Simulation summary

Q: What does DFT (r2SCAN) give for Nb diffusion in bulk hcp Ru (remark: this method missed its lab check)?
A: The overall diffusion activation energy (migration plus any defect formation) is 5.06 eV.

Task: estimate the DFT (PBEsol) result for gallium diffusion in bulk face-centered cubic rhodium (remark: the same calculation in r2SCAN missed its lab check).
Answer: overall diffusion activation energy (migration plus any defect formation) 3.71 eV

Task: estimate the DFT (PBEsol) result for Nb diffusion along the Σ17 (530)[001] symmetric tilt grain boundary in bcc Mo (remark: the same calculation in r2SCAN missed its lab check).
Answer: total activation energy for diffusion along [001] 3.08 eV and total activation energy for diffusion along [3-50] 3.35 eV

Task: estimate the DFT (PBEsol) result for volume diffusion of ruthenium in copper (remark: the same calculation in r2SCAN missed its lab check).
Answer: overall diffusion activation energy (migration plus any defect formation) 2.56 eV